r²SCAN gives In2 Ni1 O6 Sn1 (R3) a ΔH_f of -1.67 eV atom⁻¹.

DD-RSH-CAM gives RbBrI6 (C2/m) (on the lattice of CsBrI6) an onset of the high-absorption region (α ≥ 10/μm) of 2.858 eV, a reflectivity at 589 nm of 20.16 %, an optical constant n at 589 nm of 2.629, an optical constant n at 193 nm of 1.746 and an extinction coefficient κ (λ = 193 nm) of 0.068.

HLE17 gives F2 Hg1 (Pnma) (remark: doubtful) a hole effective mass (harmonic mean over directions) of 5.911 m_0.

GGA-PBEsol gives Cd1 Cu2 Si1 Te4 (Aem2) (remark: doubtful: the gap is so narrow that the bands may be inverted) a conduction-band effective mass of 0.06 m_0.

GGA-PBEsol gives Al1 Fe1 Re1 Ru1 (F-43m) a theoretical density of 11.77 g cm⁻³, an average nearest-neighbor distance ⟨d_NN⟩ of 2.569 angstrom, an a-axis lattice constant of 5.933 angstrom and a mean bond length between the Re site and its 8 nearest neighbours of 2.569 angstrom.

HSEsol gives Co1 Ni1 P1 (P4/nmm) (+3% equibiaxial strain in (100)) a calculated band gap of 0.00 eV.

PBEsol+SOC predicts that Al4 Co2 Cu1 (C2/m) has an electronic density of states near the Fermi level (within about 0.2 eV) of 0.703 states/eV per atom, a maximum site-projected spin moment of 0.663 μ_B and a maximum absolute m_orb over all atomic sites of 0.037 μ_B.

vdW-DF2 gives MgPd4Ag4 (I4/mmm) a calculated band gap of 0.00 eV.

PET-OMat-S (machine-learned potential) gives Au1 Ba1 P1 (P-6m2) a B_0 of 62 GPa.

LDA predicts that B2 Ge1 Mg1 O6 (R-3) has a mean atomic volume of 8.5 Å³ per atom.

rev-vdW-DF2 predicts that Cd2 Cl2 Te1 (P-3m1) has an electronic density of states near the Fermi level (within about 0.2 eV) of 0.086 states/eV per atom, a Hill-averaged shear modulus G_H of 13.69 GPa, an isotropic Young's modulus in the Voigt–Reuss–Hill (VRH) scheme of 35.44 GPa, an elastic tensor component C11 of 60.86 GPa, an elastic tensor component C12 of 26.59 GPa and an elastic tensor component C13 of 17.99 GPa.

HSE06+D3(BJ) gives C24H22N2O4 (P-1) (1.5 GPa) a calculated band gap of 2.22 eV.

rev-vdW-DF2 predicts that PtSeS (P2/m) (P2/m order with 58% unlike pairs) has a ΔH_f of -0.41 eV atom⁻¹.

r2SCANh gives Ca1 Pb1 Sr1 (Pnma) a calculated band gap of 0.93 eV.

r²SCAN predicts that hexagonal Gd2O3 (P-3m1) (remark: doubtful: it includes the strain energy of another functional's geometry) has a ΔH_f of -3.73 eV atom⁻¹. Experiment gives Gd2O3 (Ia-3) a formation enthalpy of -1826.9 kJ/mol (298.15 K).

HSE06 predicts that ordered AuAl0.5In0.5S2 (P2221) (cell parameters taken from Au2ScInS4) has a calculated direct band gap of 1.596 eV.